Computed values

With HSE, we obtain for Mg6TiSe8 [Fm-3m] a theoretical bandgap energy of 1.72 eV.